First-principles data

Within r²SCAN-D4//ωB97X-D3(BJ), the gas-phase dissociative ionization e⁻ + Zn(SMe)2 → Zn(SMe) + SMe⁺ (rearranged) + 2 e⁻ (remark: not checked against measurements) is found to have an Eth (thermochemical, 0 K) of 11.19 eV.

Within r²SCAN+rVV10//rev-vdW-DF2, hydrogen transfer from adsorbed SiH2I to the Si-terminated HfSi(210) surface (b < c < a setting) to form adsorbed SiHI (remark: the same calculation in rev-vdW-DF2 missed its lab check; the barrier may be far too high, as the path may not begin at the reactant's lowest pose) is found to have an activation energy from the adsorbed reactant of 0.44 eV.

Within HSE06, the F_{O}-Mg_{Al} associate in α-alumina (charge +1, spin 1/2, about C1 symmetry, nucleus: F with 2 Al at 1.88 to 2.06 Å and 1 Mg at 1.93 Å, part of the defect, 4.11 Å from the atom with the most spin) (remark: HSE06, which gave the structure, may spread the hole too far) is found to have a net spin within the atom's Voronoi cell of 0.000 electrons.

Within HSE06-D3(BJ)//r²SCAN+rVV10, the etch step (*N)SiF3 + H2O(g) → *NH + SiF3(OH)(g) (H2O breaking the last Si-N back bond; once the site has reacted with 2 HF; the site also has a dative bond to *NH2) on (10-10) surface of β-Si3N4 terminated by NH2 (4.5 nm⁻²) and NH (4.5 nm⁻²) (1.32 nm² cell) is found to have a lowest unoccupied energy level of the slab relative to vacuum after the reaction step and removal of any gaseous product of -0.87 eV.

Hf segregated at the Σ9 (114)[1-10] symmetric tilt grain boundary in bcc Mo (substituting on the most open Mo site, one solute atom per 0.84 nm²) was studied in r2SCAN (remark: this method missed its lab check), where its segregation energy relative to a substitutional site in bulk Mo (negative = favorable segregation) equals -1.27 eV.

Within r²SCAN+rVV10//rev-vdW-DF2, an adlayer of CuCp on Al/Cu-terminated η2-CuAl(001) (axes b < c < a) (1.48 nm² cell) (remark: not checked against measurements) is found to have an average formation energy per adsorbate with respect to solid Cu, CH4 gas and H2 gas, 0.7 adsorbates/nm² of 5.90 eV, an average formation energy per adsorbate with respect to solid Cu, CH4 gas and H2 gas, 1.4 adsorbates/nm² of 5.97 eV, an average formation energy per adsorbate with respect to solid Cu, CH4 gas and H2 gas, 2.0 adsorbates/nm² of 5.91 eV, an average formation energy per adsorbate with respect to solid Cu, CH4 gas and H2 gas, 2.7 adsorbates/nm² of 5.98 eV, an average formation energy per adsorbate with respect to solid Cu, CH4 gas and H2 gas, 3.4 adsorbates/nm² of 6.09 eV and an average formation energy per adsorbate with respect to solid Cu, CH4 gas and H2 gas, 4.1 adsorbates/nm² of 6.23 eV.

the silicon nitride wet-etch step in which H2O cleaves the Si-N bond of the model cluster SiF3-N(SiH3)2 in aqueous solution (2 further explicit waters, in pure water, associative path) was studied in ωB97M-V/SMD//B3LYP-D4 (remark: this method missed its lab check), where its Gibbs free energy of the third intermediate (adduct) relative to the separated reactants at 25 °C equals 14.8 kJ mol⁻¹, its ΔG(isolated reactants → TS4 with 2 H transfers) at 25 °C equals 39.0 kJ mol⁻¹, its ΔG(separated reactants → adduct Int4) at 25 °C equals 6.2 kJ mol⁻¹, its relative free energy ΔG of the Si–N bond-breaking transition state TS5 at 25 °C (separated reactants taken as zero) equals 9.8 kJ mol⁻¹ and its product-complex free energy at 25 °C, referenced to the free reactants equals -17.8 kJ mol⁻¹.

Within LDA, wurtzite AlN with Mg on 16.7% of the cation sites and Ti on 16.7% of the cation sites ((0001) film at +2% biaxial strain, one quasi-random Al32Mg8Ti8N48 cell, uniform polarization reversal through the layered hexagonal structure) (remark: not checked against measurements) is found to have a transition-state energy for polarization switching, relative to the initial polar state of 86.1 meV per formula unit, a relative energy of the reversed state (initial state = 0, dopants not redistributed) of -2.4 meV per formula unit and a spontaneous polarization Ps (half the switched charge along c) of 111.0 μC cm⁻².

Within ωB97M-V/C-PCM//B3LYP-D4, the aqueous reaction H2O + H16Ge10O (SMILES [OH][Ge]12[GeH2][GeH]3[GeH2][GeH]([GeH2][GeH]([GeH2]3)[GeH2]1)[GeH2]2) → H18Ge10O2 (SMILES [OH][Ge]1([OH])[GeH2][GeH]2[GeH2][GeH]([GeH3])[GeH2][GeH]([GeH2]2)[GeH2]1) (undissociated molecules at 1 mol/L in pure water, no explicit solvent) (remark: checked against only a few measurements) is found to have a change in Gibbs energy on reaction at 25 °C of 26.8 kJ mol⁻¹.

Within PBEsol on r²SCAN geometries, vacancy-mediated migration of bismuth in AlTi2N in P63/mmc (on Al's site, paired with a vacancy of Al) (remark: the same calculation in r2SCAN missed its lab check; diffusion in real samples may be far faster) is found to have an activation energy of diffusion with equilibrium vacancies, referenced to bulk Al of 3.49 eV.

Within HSE06, Ge on La's site next to Si on La's site in hexagonal La2O3 in P-3m1 (charge +1, spin 1/2, about C1 symmetry, nucleus: La with 7 O at 2.33 to 2.76 Å, 3.44 Å from the atom with the most spin, mean of 2 alike) (remark: this charge is never the stable one; the isotropic part lacks core polarization) is found to have a smallest-magnitude principal value of the HFC tensor A(¹³⁹La) of 14.1 MHz, a principal ¹³⁹La hyperfine coupling of second-largest magnitude of 15.7 MHz and a principal ¹³⁹La hyperfine coupling of largest magnitude of 20.8 MHz.

The Ga_{Si}-Na_{i} associate in α-quartz silica (charge +1, spin 1/2, about C1 symmetry, nucleus: O with 2 Si at 1.60 to 1.63 Å, 2.54 Å from the atom with the most spin) was studied in HSE06 (remark: HSE06, which gave the structure, may spread the hole too far), where its ¹⁷O HFC principal value Aii (lowest in magnitude) equals -0.25 MHz, its ¹⁷O A-tensor eigenvalue of intermediate magnitude equals -0.42 MHz, its largest-magnitude principal value of the ¹⁷O hyperfine tensor equals -37.3 MHz and its core contribution to the ¹⁷O Fermi contact term equals 9.97 MHz.

an S vacancy with added NH near the interface of amorphous HfO2 on monolayer WS2 (1.5 Å into the monolayer WS2 from interface 1) was studied in TASK (remark: one site in one model; shallow levels aren't counted; the passivant doesn't stay bonded at the defect; includes a wider rearrangement of the stack), where its charge state of lowest formation energy for EF at the WS2 monolayer VBM equals 1 e and its stable defect charge at EC − EF = 0 in 1L WS2 equals 0.00 e.

Within r²SCAN+rVV10, the reaction Ge-Se + NH3 → Ge-NH2 + H-Se of one molecule with one Ge-Se bond in amorphous GeSe2 (at one 2.38 Å bond picked as typical, with the attacked Ge bonded to 4 Se, and the leaving Se to 2 Ge at an angle of 80° to the bond, in the product) (remark: a learned potential made the glass) is found to have a distance between the attacked Ge and the leaving Se of 3.35 Å, a d(Ge–N) between the attacked atom and the N from the molecule of 1.85 Å, a distance between the N of the molecule and the transferred H of 4.34 Å and a r(leaving Se···transferred H) of 1.49 Å.

An O vacancy with one H 2.0 Å away (charge 0; as H on metal; the missing O was bonded to 4 Zn; the metals nearest to the vacant site are Zn at 1.9 Å, Zn at 1.9 Å, Zn at 2.3 Å, Zn at 2.4 Å and Zn at 3.4 Å) in In-Zn-O in the amorphous phase (In:Zn at. ratio 1:5) was studied in r2SCAN (remark: not checked against measurements; a learned potential made the glass; it may ionize in a larger cell; this form is never the stable one in HSE06), where its standard deviation σ of the entire In, Ga and H hyperfine pattern in ESR equals 9.1 mT, its standard deviation of the full EPR spectrum due to In, Ga and H hyperfine splittings excluding the largest-contributing nucleus equals 6.1 mT and its spin participation number divided by the number of atoms in the cell (N ≈ 150) equals 0.081.

fluorine at the (20-21)[1-210] symmetric tilt grain boundary in hcp ruthenium (one solute atom per 0.72 nm²) was studied in PBEsol (remark: only its sign in r2SCAN was checked against measurements), where its Rice-Wang change in work of separation per solute atom, solute left in its as-cleaved position (negative if embrittling) equals -2.97 eV.

Within HISS, C on O's site with added H near the interface of amorphous SiO2 on β-Ga2O3(-201) (3.2 Å into the β-Ga2O3 from interface 1) (remark: one site in one model; includes a wider rearrangement of the stack; an unsure charge correction; its depth differs with its charge; the passivant doesn't stay bonded at the defect; not checked against measurements) is found to have a binding energy (positive if bound) relative to a free H atom (Fermi level at the VBM of β-Ga2O3) of 8.58 eV.

vanadium on Mo's site beside O on Te's site in free-standing monolayer 2H-MoTe2 was studied in rev-vdW-DF2 (remark: such values missed their lab check), where its (0/+1) charge transition level above the VBM equals -0.23 eV, its (0/+1) charge transition level below the CBM equals 1.33 eV, its position of the +1/0 defect transition level relative to E_vac equals -5.31 eV, its (−1/0) charge transition level above the VBM equals 0.43 eV, its (−1/0) charge transition level below the CBM equals 0.67 eV and its position of the 0/-1 defect transition level relative to E_vac equals -4.65 eV.

*AlCl → *Al + *Cl on the mixed Al/Ru-terminated RuAl(110) surface was studied in rev-vdW-DF2 (remark: this method missed its lab check), where its activation energy from the adsorbed reactant equals 0.64 eV and its ETS relative to the gas-phase reactant equals -2.37 eV.

a vacancy of In beside an adatom of H in free-standing monolayer InSe was studied in HSE06 (remark: not checked against measurements), where its binding energy of the complex (> 0 is attractive) for neutral defects equals 2.69 eV.

outward migration of hydrogen at the aluminum-terminated θ-CuAl2(001) surface (1.4 H atoms/nm², from its most stable site 2.15 to 5 Å deep to that up to 2.15 Å deep, no tunneling) was studied in BEEF-vdW + harmonic transition-state theory on rescaled rev-vdW-DF2 geometries and vibrations (remark: not checked against measurements), where its decadic logarithm of the 200 °C rate coefficient in s⁻¹ equals 10.2, its decadic logarithm of the 300 °C rate coefficient in s⁻¹ equals 10.8 and its decadic logarithm of the 400 °C rate coefficient in s⁻¹ equals 11.1.

Within r2SCAN, a Ga atom (bonded to 4 O; 3.96 Å from the defect) at an O vacancy (charge 0; the missing O was bonded to 3 In and 1 Ga; nearest metals Ga at 1.6 Å, In at 1.8 Å, In at 2.6 Å, In at 2.7 Å and Ga at 3.2 Å) in amorphous In-Ga-Zn oxide (In:Ga:Zn = 1:4:1) (remark: such values missed their lab check; a learned potential made the glass) is found to have a ⁷¹Ga quadrupole coupling constant (C_Q) of 26.6 MHz and a quadrupolar asymmetry parameter ηQ of 0.64.

Within r²SCAN+rVV10 on rescaled r²SCAN geometries, interstitial P in RuO2 in P42/mnm (under 1 bar of P2, if no compound forms) (remark: not checked against measurements; run without spin, though r2SCAN would give the crystal moments; beyond the dilute limit, so only a formal value) is found to have a log10 of the phosphorus solubility (atoms per host atom) at 100 °C of 10.2, a log10 of the phosphorus solubility (atoms per host atom) at 400 °C of 3.3 and a log10 of the phosphorus solubility (atoms per host atom) at 800 °C of 0.1.

cubic zinc-blende GaN with 12.5% of the cations substituted by Be and 12.5% by Ti (stress-free, one quasi-random Ga36Be6Ti6N48 cell) was studied in r²SCAN+rVV10, where its effective number of nearest neighbors of Ga equals 4.0, its average bond distance of Ga to its bonded neighbors equals 1.941 Å, its effective number of nearest neighbors of Ti equals 4.0, its average bond distance of Ti to its bonded neighbors equals 1.918 Å, its effective number of nearest neighbors of Be equals 3.9 and its average bond distance of Be to its bonded neighbors equals 1.809 Å.

Within r²SCAN+rVV10 on rescaled rev-vdW-DF2 geometries, inward migration of atomic fluorine at the (110) surface of rhodium (1.6 F atoms/nm², from its most stable site on the surface to that up to 2.15 Å deep) (remark: not checked against measurements; the saddle leads to a state with a displaced host atom) is found to have an overall electronic energy barrier (w/o ZPVE) of 4.69 eV.

Within G0W0@ωB97X-D3(BJ)//ωB97X-D3(BJ), gaseous Co(CO)(NO)(PMe3) (name: carbonyl(nitrosyl)(trimethylphosphine)cobalt) (remark: not checked against measurements; spin-contaminated) is found to have an ionisation energy of occupied level 13, counted from the highest, degenerate levels grouped of 12.5 eV, an ionisation energy of occupied level 14, counted from the highest, degenerate levels grouped of 13.5 eV, an ionisation energy of occupied level 15, counted from the highest, degenerate levels grouped of 13.9 eV, an ionisation energy of occupied level 16, counted from the highest, degenerate levels grouped of 14.0 eV, an ionisation energy of occupied level 17, counted from the highest, degenerate levels grouped of 14.3 eV and an ionisation energy of occupied level 18, counted from the highest, degenerate levels grouped of 14.6 eV.

Within rev-vdW-DF2, a bilayer of WSiGeN4 (N-Si-N-W-N-Ge-N from the bottom) on WSi2N4 sliding from AbBcBbA BaAcAaB to AbBcBbA CbBaBbC stacking (sites lettered from the bottom, anions in capitals, strained to a common lattice) (remark: not checked against measurements; this method probably binds layers somewhat too strongly) is found to have an interlayer binding energy (in AbBcBbA BaAcAaB stacking) of 26.35 meV/Å², a sliding barrier (out of AbBcBbA BaAcAaB stacking) of 44.08 meV per unit cell, a sliding barrier per area (out of AbBcBbA BaAcAaB stacking) of 5.917 meV/Å² and a sliding barrier (out of AbBcBbA CbBaBbC stacking) of 0.48 meV per unit cell.

A C atom (in C3H7O; bonded to H, O and 2 C) of the adsorbed product of the step Ti(OiPr)4 → Ti(OiPr)3* + OiPr* on clean (100) surface of TiN (coverage 0.86 per nm²) was studied in r²SCAN on r²SCAN+rVV10 geometries (remark: not fully relaxed in its magnetic state; the product may have lower forms; the hole is probably overscreened in this small cell), where its Bader charge of C with the core hole (hole charge included) equals -0.48 e and its gain in QTAIM electron population of the adsorbate due to the core hole (exaggerates the charge transfer) equals 0.63.

the dissociation of adsorbed CH3OH into adsorbed CH3O and H on the Ir(111) surface precovered with 1.9 MeCp ligands per nm² (1.61 nm² cell) was studied in optB88-vdW//rev-vdW-DF2 (remark: the same calculation in rev-vdW-DF2 missed its lab check on clean surfaces' barriers; it binds differently on the clean surface; the clean surface's cell may differ in width), where its ΔEa,app (covered − clean), with gas-phase reference states equals 0.04 eV.

Within r2SCAN, Ir_{Ga} in zinc-blende gallium phosphide in F-43m (remark: the spin is unsure) is found to have a no. of unpaired e⁻ (charge +2) of 0.0, a no. of unpaired e⁻ (charge +1) of 1, a no. of unpaired e⁻ (charge 0) of 0.0, a no. of unpaired e⁻ (charge -1) of 1, a m_loc(Ir), q = +1, PAW-sphere projection of 0.36 Bohr magnetons and a m_loc(Ir), q = -1, PAW-sphere projection of 0.39 Bohr magnetons.

Within r2SCAN, a Zn atom (bonded to 5 O; to 4 O without the defect; 3.95 Å from the defect) at interstitial H (charge -1; as H on metal; nearest metals Zn at 1.6 Å, Zn at 1.8 Å, Zn at 2.7 Å, Zn at 3.0 Å and Ga at 3.1 Å) in amorphous 1:1:4 indium-gallium-zinc oxide (remark: not checked against measurements; a learned potential made the glass; usually not the lowest form at this charge; without the cell's charged background, about 0.2 eV higher per unit of positive charge; with the core hole its sign may differ) is found to have an initial-state chemical shift of the Zn 1s binding energy from its mean in the defect-free film of -0.41 eV and an initial-state contribution to the Zn 1s binding energy shift, referenced to the same atom with no defect present of -0.42 eV.

diffusion of the pair of substitutional Ti and a vacancy on Al sites along the coincidence interface of Al3Sc(111) with Ta-terminated WC-type TaN(0001) (matched at 1:4 surface cells, rotated by 0°, TaN strained by -1.6% and -1.6%) was studied in RPBE (remark: the same calculation in r2SCAN missed its lab check; an idealized interface; not relaxed in its magnetic state), where its migration activation energy Ea,m parallel to [10-1] equals 1.49 eV, its migration activation energy Ea,m parallel to [-12-1] equals 1.49 eV, its lowest activation energy for migration along the boundary minus that in the bulk equals 0.47 eV and its migration barrier in the easiest direction minus the bulk's, plus the segregation energy equals 0.70 eV.